r2SCAN+rVV10 run on a free-standing (011) film of 5 cation layers cut from polar orthorhombic (Pmn21) HfO2, indexed on a 3.4 × 5.1 × 3.8 Å cell, at +1.5% biaxial strain, bare (remark: not checked against measurements; includes the effect of the field from its faces' net charge) finished: surface excess stress per side of the slab, parallel to the 6.91 Å cell axis (negative if compressive) = -0.55 N/m, surface excess stress per side of the slab, at right angles to the 6.91 Å cell axis (negative if compressive) = -1.64 N/m, magnitude of the excess shear stress per face along the 6.91 Å cell edge = 0.00 N/m